Calculated properties

TM run on TiIrGe in P-6m2 finished: electronic density of states near the Fermi level (within about 0.2 eV) = 0.654 states/eV per atom, mean Fermi velocity ⟨v_F⟩ = 4.333 10⁵ m/s, energy relative to the Pnma phase = 19.07 meV/atom
WC run on TaS₂ (tantalum disulfide), 2D sheet, +2.4% uniaxial strain in its plane, at right angles to a shortest lattice vector finished: electronic density of states near the Fermi level (within about 0.2 eV) = 0.793 states/eV per atom